Calculated properties

| formula | system | theory | remark | adsorption energy (negative if bound) [eV] |
|---|---|---|---|---|
| ClF3 on an amorphous SiO2 surface with an Si-CH3 density of 4.1 nm⁻² | molecular adsorption, coverage 0.69 nm⁻² | rev-vdW-DF2//r²SCAN+rVV10 | not checked against measurements; one small patch, and a learned potential made the glass; at best metastable, as a reacted form is lower in r2SCAN+rVV10 | -0.48 |